First-principles data

[transition-state theory on RPBE with PBEsol's prefactor] single Bi adatom at a close-packed step on vicinal Ta(110) (remark: the same calculation in r2SCAN+rVV10 missed its lab check on barriers): rate per path of hopping on the terrace (25 °C) = 1.8e+07 s⁻¹, rate per path of hopping on the terrace (100 °C) = 1.7e+08 s⁻¹, rate per path of hopping on the terrace (250 °C) = 2.1e+09 s⁻¹, rate per path of hopping on the terrace (400 °C) = 8.7e+09 s⁻¹
[DFT (PBEsol)] clean Ag(111) surface, band of the rock of CH3 bonded to N (mixed with the antisymmetric N-C stretch of CH3 bonded to N; the 3rd highest in wavenumber of 3 such; one mode per cell) at the reacting site after the step SiMe3(NMe2) → SiMe3* + NMe2*, simulation cell of 1.2 nm² (remark: not checked against measurements; the product may have lower forms): infrared intensity (per cell, field normal to the surface) = 0.0 km/mol